crystal & space group & theory & result \\
\hline
cubic Ru$_{2}$TaSi & Fm-3m, cubic & r2SCAN & formation energy -0.53 eV per atom \\
orthorhombic KLiHfS$_{3}$ & Cmcm, orthorhombic & r2SCAN+rVV10 & volume 21.2 Å³ per atom \\